Relaxed structures from a DFT study of Mg on Ga's site at the P core of the 30° Shockley partial in GaP (F-43m)

They can include metastable forms and reference structures, such as a clean host or a free molecule. Learned potentials proposed many of the starting structures, and made any amorphous part.

The defect in the dipole's cell (Ga287MgP288, charge -1), relaxed in r2SCAN:
576
Lattice="20.6184 -18.908 0.9328 19.5518 18.908 -0.8187 0 0 15.4207" pbc="T T T"
P 12.013 9.047 -0.344
Ga 27.585 9.835 -0.267
P 16.533 5.9 -0.174
Ga 25.428 6.659 -0.194
P 18.736 9.034 -0.155
P 25.388 9.004 -0.196
Ga 14.259 9.824 -0.223
P 14.284 12.19 -0.197
P 21.065 2.737 -0.066
Ga 16.599 3.544 -0.111
Ga 23.282 3.523 -0.09
P 23.212 5.877 -0.143
Ga 18.765 6.676 -0.143
Ga 20.965 9.815 -0.148
P 20.96 12.175 -0.114
Ga 16.526 12.97 -0.124
Ga 23.184 12.955 -0.141
P 23.215 15.317 -0.07
Ga 21.176 0.38 0.045
P 16.593 15.331 -0.042
Ga 18.836 16.131 -0.016
P 12.48 -0.423 0.137
Ga 14.63 0.407 0.051
Ga 25.827 -2.744 0.23
Ga 12.481 -2.791 0.277
P 28.169 -6.668 0.388
Mg 10.306 -6.141 0.428
P 30.427 -3.447 0.389
Ga 30.408 -5.833 0.481
P 10.371 -3.715 0.458
P 7.949 -6.764 0.596
Ga 5.873 -2.795 0.689
Ga 32.695 -2.7 0.827
P 5.906 -0.411 0.823
Ga 3.761 0.422 0.929
P 39.646 -0.408 1.06
Ga 37.442 0.395 1.118
P 32.87 -0.355 1.228
P 4.058 2.773 1.156
Ga 6.326 3.549 1.221
P 6.383 5.911 1.319
Ga 33.166 3.605 1.44
P 33.201 5.952 1.475
Ga 8.638 6.665 1.5
P 9.203 -0.58 1.614
P 10.984 2.703 1.625
P 30.954 2.887 1.609
Ga 28.76 6.743 1.613
P 28.744 9.083 1.63
Ga 10.893 9.862 1.559
Ga 13.212 3.532 1.731
P 13.16 5.895 1.658
P 26.56 5.902 1.725
Ga 15.399 6.678 1.739
P 15.383 9.04 1.718
Ga 24.293 9.81 1.739
P 17.722 2.746 1.84
P 24.406 2.747 1.84
Ga 26.616 3.543 1.778
P 19.88 5.886 1.794
Ga 22.105 6.669 1.786
P 22.071 9.026 1.777
Ga 17.62 9.82 1.771
P 17.632 12.182 1.806
P 24.255 12.167 1.788
Ga 19.863 12.967 1.824
P 28.888 -0.389 1.883
Ga 24.534 0.389 1.937
Ga 19.945 3.528 1.85
P 19.919 15.329 1.904
Ga 22.149 16.126 1.885
P 15.65 -0.401 2.031
P 22.323 -0.404 1.973
Ga 11.301 0.375 1.99
Ga 17.858 0.389 1.991
P 18.012 -16.144 2.12
Ga 20.235 -15.345 2.089
P 20.234 -3.544 2.107
Ga 15.771 -2.764 2.133
Ga 22.456 -2.76 2.109
P 20.297 -12.983 2.163
Ga 15.862 -12.179 2.221
Ga 22.527 -12.197 2.175
P 15.867 -9.824 2.242
P 22.551 -9.834 2.202
Ga 24.785 -9.05 2.245
Ga 18.085 -9.043 2.202
P 18.071 -6.685 2.185
P 24.78 -6.688 2.219
Ga 20.291 -5.903 2.171
P 13.573 -3.564 2.217
P 26.974 -3.534 2.199
Ga 29.206 -2.707 2.239
Ga 30.941 0.63 2.241
Ga 13.608 -5.931 2.281
Ga 27.015 -5.895 2.289
Ga 9.208 -2.884 2.285
P 29.279 -9.862 2.392
Ga 11.431 -9.061 2.397
P 31.533 -6.665 2.443
P 11.445 -6.745 2.485
Ga 6.915 -5.972 2.519
P 6.983 -3.612 2.562
Ga 7.215 0.4 2.627
Ga 33.785 -5.91 2.653
P 33.84 -3.549 2.735
Ga 36.106 -2.778 2.827
P 2.735 -0.41 2.863
Ga 0.538 0.401 2.918
P 36.34 -0.42 3.028
Ga 34.147 0.362 3.125
P 7.495 2.719 3.137
P 34.25 2.751 3.325
Ga 32.104 6.709 3.433
Ga 9.777 3.447 3.477
Ga 29.887 3.698 3.549
P 9.773 5.839 3.459
P 29.859 6.019 3.54
P 12.013 9.045 3.513
Ga 12.011 6.665 3.561
Ga 14.256 9.828 3.634
Ga 27.636 9.842 3.574
P 14.347 2.74 3.701
P 27.728 2.758 3.699
Ga 16.585 3.527 3.748
P 16.525 5.888 3.682
P 23.229 5.892 3.71
Ga 18.758 6.67 3.714
Ga 25.448 6.686 3.657
P 18.735 9.031 3.701
P 25.417 9.042 3.655
Ga 20.964 9.816 3.709
P 14.275 12.195 3.661
P 20.962 12.179 3.747
Ga 16.518 12.97 3.736
Ga 23.183 12.967 3.724
Ga 27.802 0.377 3.827
P 21.075 2.744 3.786
Ga 23.289 3.533 3.762
P 16.576 15.331 3.823
P 23.258 15.334 3.784
Ga 18.816 16.129 3.844
P 19.004 -0.402 3.91
P 25.606 -0.403 3.904
Ga 14.469 0.387 3.928
Ga 21.209 0.387 3.891
P 21.334 -16.139 4.011
Ga 23.572 -15.341 4.023
Ga 19.114 -2.76 4.026
P 12.228 -0.421 4.035
Ga 16.905 -15.349 4.065
P 16.964 -12.985 4.131
P 23.642 -12.979 4.106
Ga 19.184 -12.195 4.099
P 19.201 -9.833 4.126
Ga 21.427 -9.048 4.126
P 21.415 -6.688 4.107
Ga 16.968 -5.91 4.123
Ga 23.645 -5.907 4.132
P 16.905 -3.55 4.056
P 23.589 -3.548 4.06
Ga 12.436 -2.781 4.13
Ga 25.818 -2.753 4.093
Ga 25.883 -12.197 4.17
P 25.916 -9.83 4.187
Ga 14.759 -9.05 4.185
P 14.765 -6.697 4.181
P 28.173 -6.665 4.242
P 30.442 -3.443 4.239
P 12.557 -9.868 4.278
Ga 28.16 -9.043 4.292
Ga 10.275 -5.913 4.325
Ga 30.413 -5.831 4.333
P 10.218 -3.513 4.322
P 8.058 -6.714 4.426
Ga 5.944 -2.793 4.529
P 6.189 -0.421 4.63
Ga 32.732 -2.733 4.669
Ga 31.011 0.625 4.723
Ga 3.945 0.395 4.751
P 39.582 -0.41 4.933
Ga 37.382 0.396 5.001
P 4.09 2.76 5.002
P 33.061 -0.414 5.073
Ga 6.346 3.535 5.062
P 6.393 5.902 5.164
Ga 33.19 3.6 5.279
P 33.216 5.943 5.337
Ga 8.643 6.664 5.348
P 30.99 2.869 5.426
Ga 10.893 9.863 5.413
P 10.94 2.671 5.503
P 13.147 5.874 5.518
Ga 28.758 6.742 5.491
P 28.743 9.084 5.495
Ga 13.19 3.504 5.596
Ga 26.607 3.548 5.614
P 19.885 5.888 5.647
P 26.557 5.908 5.58
Ga 15.39 6.666 5.594
Ga 22.11 6.67 5.637
P 15.379 9.031 5.571
P 22.077 9.028 5.631
Ga 17.617 9.814 5.626
Ga 24.3 9.809 5.594
P 24.285 12.165 5.631
P 29.066 -0.34 5.729
P 17.727 2.745 5.692
P 24.399 2.749 5.697
Ga 19.95 3.529 5.703
P 17.63 12.176 5.659
Ga 19.86 12.967 5.679
P 19.924 15.33 5.749
Ga 22.154 16.134 5.725
P 15.669 -0.409 5.828
P 22.302 -0.405 5.844
Ga 17.872 0.389 5.811
Ga 24.504 0.39 5.818
Ga 20.225 -15.343 5.947
P 18 -16.143 5.979
P 20.294 -12.982 6.019
Ga 22.524 -12.19 6.031
Ga 20.299 -5.904 6.033
P 13.574 -3.571 6.04
P 20.234 -3.545 5.968
Ga 15.777 -2.769 5.97
Ga 22.454 -2.76 5.969
Ga 11.174 0.358 6.041
Ga 15.872 -12.182 6.076
P 15.876 -9.827 6.103
P 22.553 -9.828 6.056
Ga 18.093 -9.045 6.061
Ga 24.789 -9.044 6.103
P 18.082 -6.687 6.051
P 24.789 -6.68 6.074
Ga 13.619 -5.933 6.097
Ga 27.027 -5.882 6.143
P 26.997 -3.516 6.051
Ga 29.235 -2.675 6.087
P 29.28 -9.862 6.245
Ga 11.425 -9.079 6.192
P 11.408 -6.733 6.205
P 31.529 -6.664 6.3
Ga 6.954 -5.975 6.378
Ga 9.163 -2.893 6.369
Ga 33.779 -5.908 6.518
P 6.951 -3.625 6.456
P 33.827 -3.545 6.615
Ga 36.089 -2.768 6.694
P 2.767 -0.401 6.652
Ga 0.564 0.402 6.725
Ga 7.084 0.406 6.683
P 36.273 -0.406 6.925
Ga 34.062 0.414 7.048
P 7.461 2.738 7.012
P 9.156 -0.599 7.063
P 34.242 2.775 7.193
Ga 9.756 3.463 7.347
P 9.764 5.848 7.317
Ga 32.094 6.723 7.277
Ga 29.895 3.595 7.384
P 29.876 5.952 7.387
Ga 12.007 6.666 7.416
P 12.012 9.045 7.367
Ga 27.626 9.833 7.438
P 27.71 2.776 7.543
P 16.532 5.895 7.536
Ga 25.443 6.676 7.516
P 25.412 9.033 7.513
Ga 14.257 9.823 7.488
P 14.28 12.189 7.514
Ga 27.88 0.424 7.62
P 14.371 2.739 7.554
P 21.07 2.743 7.644
Ga 16.595 3.537 7.599
Ga 23.287 3.532 7.62
P 23.224 5.89 7.567
Ga 18.764 6.674 7.568
P 18.737 9.033 7.556
Ga 20.967 9.815 7.563
P 20.965 12.175 7.597
Ga 16.521 12.969 7.587
Ga 23.19 12.957 7.57
P 23.213 15.319 7.641
P 25.667 -0.39 7.731
P 16.591 15.33 7.669
Ga 18.834 16.132 7.694
P 12.469 -0.447 7.85
P 18.964 -0.401 7.773
Ga 14.624 0.391 7.762
Ga 21.178 0.384 7.755
P 21.342 -16.139 7.857
Ga 16.906 -15.348 7.927
Ga 23.581 -15.344 7.866
P 16.886 -3.545 7.913
P 23.6 -3.541 7.913
Ga 19.101 -2.759 7.881
Ga 25.829 -2.743 7.94
P 16.967 -12.986 7.989
P 23.645 -12.982 7.953
Ga 19.187 -12.196 7.957
Ga 25.888 -12.207 8.019
P 19.21 -9.835 7.982
P 25.917 -9.837 8.041
Ga 14.752 -9.051 8.037
Ga 21.434 -9.047 7.982
P 14.731 -6.693 8.027
P 21.429 -6.687 7.962
Ga 16.948 -5.906 7.97
Ga 23.655 -5.901 7.986
Ga 12.492 -2.817 7.986
P 12.532 -9.831 8.12
Ga 28.159 -9.047 8.147
P 28.169 -6.668 8.099
P 30.427 -3.448 8.099
Ga 10.32 -6.065 8.158
Ga 30.408 -5.834 8.191
P 10.344 -3.747 8.166
P 8.068 -6.735 8.286
Ga 5.869 -2.794 8.4
Ga 32.695 -2.702 8.538
P 5.909 -0.413 8.534
Ga 3.762 0.422 8.64
P 39.645 -0.407 8.771
Ga 37.442 0.395 8.829
P 32.87 -0.357 8.94
P 4.06 2.773 8.867
Ga 6.33 3.542 8.931
P 6.384 5.906 9.03
Ga 33.169 3.595 9.148
P 33.209 5.939 9.18
Ga 8.638 6.663 9.21
P 9.214 -0.606 9.326
P 10.984 2.695 9.335
P 30.954 2.886 9.32
Ga 28.763 6.735 9.324
P 28.746 9.079 9.347
Ga 10.892 9.861 9.269
Ga 13.211 3.528 9.442
P 13.159 5.891 9.368
P 26.562 5.905 9.436
Ga 15.398 6.676 9.449
P 15.382 9.038 9.428
Ga 26.617 3.544 9.488
P 19.884 5.888 9.504
Ga 22.109 6.672 9.496
P 22.079 9.03 9.486
Ga 17.619 9.819 9.48
Ga 24.303 9.813 9.452
P 17.629 12.181 9.514
P 24.293 12.17 9.48
Ga 19.859 12.968 9.531
P 28.888 -0.39 9.593
Ga 24.536 0.391 9.647
P 17.723 2.746 9.55
P 24.407 2.749 9.551
Ga 19.947 3.53 9.56
P 19.918 15.33 9.614
Ga 22.148 16.129 9.597
P 15.648 -0.402 9.743
P 22.324 -0.402 9.683
Ga 11.305 0.368 9.706
Ga 17.858 0.39 9.701
P 18.013 -16.145 9.832
Ga 20.235 -15.345 9.8
P 20.237 -3.543 9.816
Ga 15.776 -2.764 9.843
Ga 22.459 -2.758 9.819
P 20.298 -12.984 9.875
Ga 15.868 -12.185 9.929
Ga 22.528 -12.197 9.886
P 22.553 -9.834 9.913
Ga 18.093 -9.046 9.91
P 18.085 -6.688 9.888
P 24.782 -6.688 9.931
Ga 20.301 -5.902 9.877
P 13.573 -3.565 9.932
P 26.975 -3.534 9.909
Ga 29.206 -2.707 9.95
P 15.876 -9.831 9.95
Ga 24.786 -9.05 9.956
Ga 13.618 -5.927 9.968
Ga 27.016 -5.895 10
Ga 9.197 -2.896 10.025
Ga 30.942 0.629 9.953
P 29.278 -9.863 10.102
Ga 11.426 -9.077 10.079
P 11.409 -6.729 10.086
P 31.531 -6.666 10.154
Ga 6.963 -5.964 10.235
P 6.976 -3.609 10.276
Ga 7.217 0.388 10.342
Ga 33.783 -5.911 10.364
P 33.839 -3.549 10.447
Ga 36.105 -2.778 10.538
P 2.734 -0.408 10.572
Ga 0.537 0.402 10.629
P 36.34 -0.419 10.739
Ga 34.147 0.362 10.837
P 7.499 2.711 10.846
P 34.25 2.751 11.038
Ga 32.106 6.707 11.125
Ga 9.78 3.446 11.188
P 9.773 5.837 11.168
P 12.013 9.044 11.223
Ga 29.887 3.7 11.26
P 29.86 6.021 11.252
Ga 12.011 6.664 11.271
Ga 14.256 9.828 11.344
Ga 27.639 9.844 11.298
P 14.348 2.741 11.412
P 27.728 2.759 11.408
P 16.525 5.888 11.392
P 23.23 5.893 11.421
Ga 18.759 6.671 11.424
Ga 25.449 6.687 11.37
P 18.736 9.031 11.409
P 25.419 9.043 11.369
Ga 20.966 9.817 11.416
P 14.275 12.195 11.371
P 20.964 12.179 11.444
Ga 16.518 12.971 11.445
Ga 23.187 12.967 11.416
Ga 27.802 0.377 11.537
P 21.075 2.745 11.496
Ga 16.585 3.527 11.458
Ga 23.29 3.534 11.473
P 16.575 15.332 11.534
P 23.259 15.334 11.492
P 19.004 -0.401 11.62
P 25.606 -0.403 11.614
Ga 14.47 0.388 11.643
Ga 21.21 0.388 11.601
Ga 18.816 16.129 11.554
P 21.334 -16.138 11.722
Ga 23.572 -15.341 11.734
Ga 19.115 -2.759 11.735
Ga 16.904 -15.348 11.776
P 16.963 -12.984 11.843
P 23.642 -12.979 11.817
Ga 19.184 -12.195 11.81
P 19.201 -9.833 11.838
Ga 21.427 -9.048 11.836
P 21.415 -6.687 11.819
Ga 16.974 -5.908 11.813
Ga 23.644 -5.906 11.843
P 16.906 -3.548 11.765
P 23.589 -3.548 11.77
Ga 25.818 -2.753 11.803
P 12.229 -0.42 11.751
Ga 25.883 -12.197 11.879
P 25.916 -9.83 11.897
Ga 14.763 -9.052 11.888
P 14.775 -6.698 11.863
P 30.441 -3.443 11.95
Ga 12.439 -2.779 11.853
P 12.561 -9.871 11.96
Ga 28.159 -9.043 12.003
P 28.173 -6.665 11.953
Ga 10.283 -5.915 12.007
Ga 30.413 -5.83 12.044
P 10.222 -3.515 12.041
P 8.066 -6.712 12.15
Ga 5.945 -2.794 12.257
P 6.187 -0.421 12.345
Ga 32.732 -2.732 12.38
Ga 31.01 0.627 12.434
Ga 3.943 0.395 12.461
P 39.581 -0.409 12.643
Ga 37.381 0.398 12.712
P 4.09 2.76 12.712
P 33.06 -0.412 12.785
Ga 6.346 3.535 12.77
P 6.394 5.903 12.872
Ga 33.187 3.611 12.989
P 33.208 5.956 13.045
P 30.989 2.871 13.138
Ga 8.643 6.665 13.058
Ga 10.893 9.864 13.123
P 10.942 2.678 13.213
P 13.149 5.878 13.228
Ga 28.757 6.754 13.204
P 28.746 9.094 13.216
Ga 13.192 3.508 13.306
Ga 26.608 3.548 13.324
P 26.557 5.907 13.291
Ga 15.392 6.669 13.304
Ga 22.107 6.668 13.348
P 15.38 9.033 13.281
P 22.072 9.025 13.339
Ga 17.618 9.815 13.334
Ga 24.294 9.808 13.307
P 24.258 12.163 13.325
P 29.065 -0.339 13.439
P 17.728 2.747 13.402
P 24.399 2.748 13.407
Ga 19.95 3.529 13.413
P 19.883 5.887 13.357
P 17.634 12.177 13.366
Ga 19.865 12.967 13.384
Ga 22.156 16.132 13.436
P 15.672 -0.404 13.539
Ga 17.874 0.39 13.521
Ga 24.503 0.389 13.528
P 19.925 15.329 13.458
P 22.301 -0.406 13.554
P 17.999 -16.142 13.691
Ga 20.224 -15.342 13.658
P 20.293 -12.981 13.731
Ga 22.523 -12.189 13.742
Ga 20.289 -5.904 13.741
P 20.231 -3.545 13.678
Ga 15.774 -2.766 13.681
Ga 22.452 -2.762 13.679
Ga 15.867 -12.176 13.785
P 15.869 -9.822 13.815
P 22.551 -9.828 13.768
Ga 18.087 -9.042 13.77
Ga 24.787 -9.044 13.813
P 11.477 -6.755 13.797
P 18.069 -6.684 13.758
P 24.787 -6.679 13.785
Ga 13.637 -5.935 13.778
P 13.579 -3.568 13.756
P 26.996 -3.516 13.761
Ga 29.234 -2.675 13.798
Ga 11.171 0.368 13.758
Ga 11.439 -9.071 13.874
Ga 27.025 -5.882 13.854
P 29.28 -9.862 13.955
P 31.53 -6.664 14.01
Ga 6.924 -5.983 14.107
Ga 9.178 -2.881 14.111
Ga 33.78 -5.907 14.229
P 6.961 -3.627 14.171
P 33.827 -3.544 14.325
Ga 36.089 -2.766 14.405
P 2.766 -0.402 14.361
Ga 0.563 0.402 14.435
Ga 7.079 0.42 14.397
P 36.271 -0.403 14.636
P 7.457 2.749 14.723
P 9.147 -0.573 14.774
Ga 34.06 0.421 14.759
P 34.238 2.784 14.903
P 9.764 5.851 15.027
Ga 32.089 6.742 14.99
Ga 9.755 3.466 15.057
Ga 29.894 3.601 15.094
P 29.874 5.957 15.097
Ga 12.008 6.669 15.127
Ga 27.879 0.425 15.33
P 14.376 2.751 15.264
P 27.71 2.776 15.254
P 25.666 -0.391 15.441
P 18.963 -0.402 15.483
P 21.342 -16.139 15.567
Ga 16.904 -15.343 15.638
Ga 23.58 -15.343 15.577
P 16.884 -3.545 15.624
P 23.598 -3.541 15.623
Ga 19.097 -2.76 15.592
P 16.962 -12.98 15.7
P 23.645 -12.981 15.662
Ga 19.183 -12.193 15.668
Ga 25.888 -12.206 15.728
P 19.203 -9.831 15.693
P 25.917 -9.836 15.75
Ga 14.74 -9.04 15.749
Ga 21.428 -9.047 15.693
P 14.718 -6.685 15.74
P 21.42 -6.686 15.673
Ga 16.933 -5.907 15.683
Ga 23.648 -5.902 15.697
P 12.52 -9.814 15.832
Ga 28.159 -9.047 15.857
